Calculated properties

compound & system & functional & remark & ¹¹⁵In quadrupolar coupling constant C_Q [MHz] & asymmetry η$_{Q}$ of the quadrupole coupling tensor \\
\hline
amorphous InGaZnO4 & In atom (neighbours O at 2.07, 2.11, 2.14, 2.17 and 2.20 Å; nearest metal Zn at 3.06 Å; 2.31 Å from the defect) at an O vacancy (charge +2; the missing O was bonded to 2 In, 1 Ga and 1 Zn; nearest metals In at 2.3 Å, Zn at 2.4 Å, In at 2.5 Å, Ga at 2.8 Å and Zn at 3.3 Å) & HSE06 on r2SCAN geometries & such values missed their lab check, which had only other elements; a learned potential made the glass & 166 & 0.17 \\